compound & symmetry & case & method & calculated electronic band gap [eV] & expt. \\
\hline
MgCrO$_4$ & P2$_1$/c & constrained to the MgMoO$_4$ lattice & r²SCANh+SOC & 3.96 & - \\
HfPdGa & P$\bar{6}$m2 & - & r2SCAN & 0.00 & - \\
Si & C2/m & - & HSE06 & 0.82 & Si (cubic, Fd-3m): band gap = 1.12 eV (298 K) \\
Hf$_2$N$_2$S & Immm & - & WC & 2.09 & - \\
Ca$_2$BiSbO$_6$ & R$\bar{3}$ & - & r²SCAN+D3(BJ)-ATM & 3.16 & - \\
Al$_8$P$_5$Sb$_3$ & Pm & (010) in-plane biaxial strain of +1.5% & optB86b-vdW & 0.43 & - \\
TiPS & P4/nmm & on the lattice of ZrPS & PBEsol & 0.00 & - \\
MgZn4Se2Te3 & R3m & -2% uniaxial strain along [1-100] & TASK & 1.88 & - \\